crystal & case & method & remark & infrared intensity per cell for polarization perpendicular to the surface [km/mol] \\
\hline
H-passivated Si(111) surface with one H bonded to each top-layer Si & band of the Si-H stretch of SiH bonded to three Si (4 modes per cell) at the reacting site before the step Si-H* + MoO2Cl2 → Si-MoO2Cl* + HCl, 1.2 nm² per periodic cell & r2SCAN+rVV10 & not checked against measurements; this method's intensities are noisy on Si and Ge, and weak ones by twofold or more & 64 \\
α-cristobalite SiO2(101) with 4.9 single silanols per nm² & band of the Si-O stretch of OH bonded to Si (mixed with the motion of the slab's own bonds; one mode per cell) at the reacting site before the step O-SiH3* + H2O → O-SiH2(OH)* + H2 (earlier: SiH3(NiPr2) binds at O-H and loses NiPr2 as HNiPr2), 1.6 nm² cell & GGA-PBEsol & not checked against measurements & 21 \\